First-principles data

At the PBE level, the (010) Ge5Si3C2 surface [Cm] (slab thickness = 5.5 Å) shows an E_surf of 0.8 J/m².
According to r2SCAN, the (11-20) NaTaN2 surface [R-3m] (slab thickness = 7.8 Å) has an E_surf of 1.9 J/m².
At the PBE level, the (100) surface of PdNiGe [P4/nmm] (5.5 Å film) shows an E_surf of 1.4 J/m².
According to SevenNet-0 (machine-learned potential), the (10-10) delafossite AgGaO2 surface [R-3m] (slab thickness = 4.3 Å) has an E_surf of 1.5 J/m².